Calculated properties

AlIn6As2Sb5 (Cm, no. 8), neutral indium vacancy (V_In) (site 4 of 6), supercell size: 42 atoms, reference: pure elements
functional: r²SCAN
ΔEf: 2.7 eV